First-principles data

crystal & symmetry & system & method & remark & result \\
\hline
S4TeZr & - & neutral point defect Zr_Te in a sheet, calculated in a cell of 36 atoms & LDA & - & calculated widest DOS gap near the Fermi level E_F 1.323 eV; calculated highest occupied to lowest unoccupied eigenvalue gap 1.323 eV \\
S6Se2Sn3Ti & #5 & neutral point defect V_S (site 1 of 3), calculated in a cell of 24 atoms & RS-DDH & - & calculated widest DOS gap near the Fermi level E_F 0.673 eV; calculated highest occupied to lowest unoccupied eigenvalue gap 0.673 eV \\
Cs2S4SrZn2 & #12 & (010) face, 6.1 Å thick & HISS & - & CBM depth below vacuum 2.3 eV \\
Sb2SeTe2 & - & 2D sheet & HISS & - & E_vac − E_VBM 5.6 eV \\
AsB2Ir5Mg2 & #127 & point defect F_B, site fraction 1/12 & r²SCAN+SOC & - & electronic density of states near the Fermi level (within about 0.4 eV) 0.272 states/eV per atom \\
Mg7In2 & P-31m & (11-20) surface, 5.5 Å film & GGA-PBEsol & doubtful: the cells may differ in a second way, such as a distortion that only some of them made, so their differences needn't come from the stated change & specific surface energy 0.7 J m⁻² \\
Bi2Te3-type indium(III) telluride & #166 & point defect Cu_In, site fraction 1/14 & rVV10 & - & electronic density of states near the Fermi level (within about 0.4 eV) 0.496 states/eV per atom \\
γ-InSe & R3m & sheet, 1 layer & rev-vdW-DF2 & - & E_f -0.4 eV atom⁻¹ \\
B20 NiSi & P213 & C substituting for Si, 1 in 16 & GGA-PBEsol & - & substitutional energy 3.8 eV \\
chromium gallium carbide & #160 & (11-20) face, 5.6 Å thick & GGA-PBEsol & - & work function Φ 4.2 eV \\
CdMgPb2Se6Sn2 & #5 & - & PET-MAD-S 1.6 (machine-learned potential) & - & E_f -0.7 eV atom⁻¹ \\
Ni4Sb3SnSr2 & #115 & neutral point defect V_Ni (site 2 of 3), 30-atom cell, μ_i = μ_i(pure element) & r²SCAN+rVV10 & - & energy of formation 0.2 eV \\